With PET-OMAD-S (machine-learned potential), we obtain for PbZnCd$_2$SSe$_3$ (#6) (remark: doubtful: the cell and its end members may not have kept one structure) a mixing energy relative to PbCd$_3$SSe$_3$ and PbZn$_3$SSe$_3$ in the Pmm2 structure of -0.363 meV per atom.